| Formula | Case | Method | Remark | Result |
|---|---|---|---|---|
| (Zn, Ti) co-doped layered hexagonal AlN with 16.7% Zn and 16.7% Ti on the cation sites, layers held flat | lattice-matched in plane to wurtzite (0001), biaxially strained by -2%, one SQS supercell (Al32Zn8Ti8N48) | r2SCAN+rVV10 | - | volume/cation 19.33 Å3; c/a 1.498; mean of the two in-plane normal stresses (positive in tension) -42.6 GPa |
| ClF3 adsorbed on the clean GaAs(110) surface | coverage 0.74 per nm², reacted: split into Cl (on As), F (on As) and 2 × F (on Ga), 3 Cl-F bonds opened | HSE06-D3//r2SCAN+rVV10 | the same calculation in r2SCAN+rVV10 missed its lab check | reactive adsorption energy E_ads vs. gas-phase adsorbate (more negative = stronger binding) -8.37 eV |